Computed values

Compound & Symmetry & System & Functional & Electron effective mass [m_e] \\
\hline
Ba2ZrPbO6 & I4/m & -0.8% biaxial strain in the (001) plane & r2SCAN & 0.37 \\
K2PtC2 & P-3m1 & - & r2SCAN & 0.26 \\